DFT results

compound & case & method & remark & Ti-Cl bond length in the transition state (breaking bond) [Å] & imaginary frequency of the transition state (magnitude, rigid slab) [cm^-1] & net Bader charge of the adsorbate at the transition state [e] & ZPE correction to the forward barrier [eV] \\
\hline
reaction TiCl4* → TiCl3* + Cl* on Al-terminated γ-TiAl(110) precovered with 3.7 CH3CH(CH2)CH3 per nm² & A = 1.37 nm² & rev-vdW-DF2 & the barrier may be too high, as the path starts above the reactants' lowest state; the surface itself rearranges; the layer rearranges into a higher form than its reference, and a lower one may exist; may include a further rebuilding of the surface & 3.19 & 46 & -1.72 & -0.03 \\